Simulation summary

1. AgSn2P3O12 (R-3c): r²SCAN nearest neighbours (P–O) 1.53 Å, nearest neighbours (Sn–O) 2.01 Å, nearest neighbours (Ag–O) 2.54 Å
2. Ba2P7Br (P2_1/m): r2SCAN+rVV10 nearest neighbours (P–P) 2.14 Å, nearest neighbours (Ba–P) 3.31 Å, nearest neighbours (Ba–Br) 3.33 Å
3. ZnPdIrCa2 (Imm2): r²SCAN nearest neighbours (Ir–Zn) 2.51 Å, nearest neighbours (Pd–Zn) 2.62 Å, nearest neighbours (Ca–Pd) 3.00 Å
4. CuLa3GeSe7 (P6_3): r2SCAN+rVV10 nearest neighbours (Ge–Se) 2.32 Å, nearest neighbours (Cu–Se) 2.37 Å, nearest neighbours (La–Se) 2.98 Å
5. In2CrF5 (P-1): r2SCAN+U+rVV10 nearest neighbours (Cr–F) 1.90 Å, nearest neighbours (In–F) 2.37 Å
6. Ir2SrBa3O9 (C2/c): r²SCAN nearest neighbours (Ir–O) 1.91 Å, nearest neighbours (Sr–O) 2.36 Å, nearest neighbours (Ba–O) 2.69 Å
7. ThSiO4 (thorium silicate) (I4_1/amd): r²SCAN nearest neighbours (Si–O) 1.64 Å, nearest neighbours (Th–O) 2.38 Å
8. Ca10V6O25 (P-6): r²SCAN nearest neighbours (V–O) 1.69 Å, nearest neighbours (Ca–O) 2.20 Å
9. LiNb3O8 (C2/c): r²SCAN nearest neighbours (Nb–O) 1.84 Å, nearest neighbours (Li–O) 2.10 Å
10. Ga2Te3 (gallium(III) telluride) (Cc): r2SCAN+rVV10 nearest neighbours (Ga–Te) 2.55 Å
11. filled skutterudite Ru4CeAs12: r²SCAN nearest neighbours (Ru–As) 2.45 Å, nearest neighbours (Ce–As) 3.24 Å
12. pyrochlore samarium stannate: r²SCAN nearest neighbours (Sn–O) 2.06 Å, nearest neighbours (Sm–O) 2.28 Å
13. cubic strontium ferrate(IV): r²SCAN nearest neighbours (Fe–O) 1.91 Å, nearest neighbours (Sr–O) 2.71 Å
14. WSe2 (P63mc): r2SCAN+rVV10 nearest neighbours (W–Se) 2.53 Å
15. HfP2O6F2 (P-3m1): r2SCAN+rVV10 nearest neighbours (P–O) 1.51 Å, nearest neighbours (P–F) 1.55 Å, nearest neighbours (Hf–O) 2.05 Å
16. MnCeAsO (P4/nmm): r²SCAN nearest neighbours (Ce–O) 2.36 Å, nearest neighbours (Mn–As) 2.54 Å